Computed values

crystal	symmetry	system	method	remark	formation energy with Fermi level in mid gap [eV]
C₈H₆Cl₂O₄	#62	N-for-O substitution, site 8d at 0.1 0.1 0.12, in equilibrium with the phases into which the crystal would decompose	r²SCAN+rVV10 with HSE06 band edges	-	1.41
Ba₅Ta₄O₁₅	#164	Ta vacancy, site 2d at 1/3 2/3 0.9, in the growth that favours it most	r²SCAN with HSE06 band edges	further charges may be stable	1.07